PBEsol+D3(BJ) gives a Se-on-S substitution (Se_S) in a sheet of indium bismuth sulfide (InBiS) (1 out of 12) an electron affinity of 3.46 eV.
HSEsol predicts that the Y-Zn-Al compound YZn2Al2 in I4/mmm has a density of states within about 0.4 eV of the Fermi level of 0.221 states/eV per atom.